DFT results

DD-r2SCANH with spin-orbit coupling predicts that Rb3CuC4 (No. 139) has a DD-r²SCANH Eg(min. direct) − Eg(fundamental) of 0.15 eV.

DD-r2SCANH predicts that Na2H2S3O10F2 (No. 5) has a DD-r²SCANH Eg(min. direct) − Eg(fundamental) of 0.00 eV.

DD-r2SCANH gives LiAlTiO4 (No. 74) a DD-r²SCANH Eg(min. direct) − Eg(fundamental) of 0.00 eV.

DD-r2SCANH with spin-orbit coupling gives orthorhombic CaPbO3 a DD-r²SCANH Eg(min. direct) − Eg(fundamental) of 0.00 eV.

DD-r2SCANH with spin-orbit coupling predicts that BaZn(CO3)2 (P63/m) has a DD-r²SCANH Eg(min. direct) − Eg(fundamental) of 0.07 eV.

DD-r2SCANH with spin-orbit coupling gives SnO (No. 29) a DD-r²SCANH Eg(min. direct) − Eg(fundamental) of 0.51 eV.

DD-r2SCANH with spin-orbit coupling predicts that TlSrI3 (No. 161) has a DD-r²SCANH Eg(min. direct) − Eg(fundamental) of 0.04 eV.

DD-r2SCANH with spin-orbit coupling predicts that CaGeF6 (No. 33) has a DD-r²SCANH Eg(min. direct) − Eg(fundamental) of 0.00 eV.

DD-r2SCANH with spin-orbit coupling predicts that LiBiP2O7 (No. 5) has a DD-r²SCANH Eg(min. direct) − Eg(fundamental) of 0.12 eV.

DD-r2SCANH with spin-orbit coupling gives CsLaTe2 (No. 166) a DD-r²SCANH Eg(min. direct) − Eg(fundamental) of 0.53 eV.

DD-r2SCANH gives Ca5(BO3)3F (Cm) a DD-r²SCANH Eg(min. direct) − Eg(fundamental) of 0.00 eV.

DD-r2SCANH with spin-orbit coupling predicts that K2LiGaAs2 (No. 72) has a DD-r²SCANH Eg(min. direct) − Eg(fundamental) of 0.00 eV.

DD-r2SCANH with spin-orbit coupling predicts that CaLuCuS3 (No. 63) has a DD-r²SCANH Eg(min. direct) − Eg(fundamental) of 0.26 eV.

DD-r2SCANH with spin-orbit coupling predicts that Li4Pt5O12 (No. 10) has a DD-r²SCANH Eg(min. direct) − Eg(fundamental) of 0.14 eV.

DD-r2SCANH with spin-orbit coupling predicts that Cs2PbCl6 (Fm-3m) has a DD-r²SCANH Eg(min. direct) − Eg(fundamental) of 0.00 eV.

DD-r2SCANH predicts that α-CaAlF5 (C2/c) has a DD-r²SCANH Eg(min. direct) − Eg(fundamental) of 0.00 eV.

DD-r2SCANH predicts that KPS3 (No. 160) has a DD-r²SCANH Eg(min. direct) − Eg(fundamental) of 0.00 eV.

DD-r2SCANH with spin-orbit coupling gives TaNSe (No. 198) a DD-r²SCANH Eg(min. direct) − Eg(fundamental) of 0.72 eV.

DD-r2SCANH with spin-orbit coupling predicts that LaSbOSe2 (No. 13) has a DD-r²SCANH Eg(min. direct) − Eg(fundamental) of 0.00 eV.

DD-r2SCANH with spin-orbit coupling predicts that BaBeSiO4 (No. 8) has a DD-r²SCANH Eg(min. direct) − Eg(fundamental) of 0.05 eV.

DD-r2SCANH gives NaBePO4 (No. 82) a DD-r²SCANH Eg(min. direct) − Eg(fundamental) of 0.09 eV.

DD-r2SCANH with spin-orbit coupling gives Lu2CCl2 (R-3m) a DD-r²SCANH Eg(min. direct) − Eg(fundamental) of 0.13 eV.

DD-r2SCANH with spin-orbit coupling predicts that Cs2TlAsCl6 (No. 225) has a DD-r²SCANH Eg(min. direct) − Eg(fundamental) of 0.00 eV.

DD-r2SCANH with spin-orbit coupling predicts that chalcopyrite CuInS2 (I-42d) has a DD-r²SCANH Eg(min. direct) − Eg(fundamental) of 0.00 eV.